Calculated properties

* IrF<sub>6</sub>* → IrF<sub>5</sub>* + F* on Ir(111) already carrying 4.8 × 10¹⁴ C<sub>2</sub>H<sub>5</sub>/cm², supercell area of 1.03 nm²: optB88-vdW//rev-vdW-DF2 (remark: the same calculation in rev-vdW-DF2 missed its lab check on clean surfaces' barriers) barrier height from the adsorbed reactant to the transition state 0.68 eV, apparent activation energy relative to the gas-phase reactant -1.82 eV, transition-state energy relative to that on the clean surface, both referenced to the gas phase 0.52 eV